With DD-PBE0 on HSE06 geometries, we obtain for the point defect Pt_Ga in cubic GaAs (charge +1, spin 1, about Cs symmetry, nucleus: As with 1 Pt at 2.43 Å and 3 Ga at 2.46 to 2.50 Å, 2.43 Å from the atom with the most spin, mean of 2 alike) (remark: the ground state is unsure; sensitive to the k-mesh; the isotropic part lacks core polarization) an isotropic ⁷⁵As hyperfine coupling a of 39.6 MHz and an axial ⁷⁵As hyperfine coupling b (A∥ = a + 2b) of 25.0 MHz.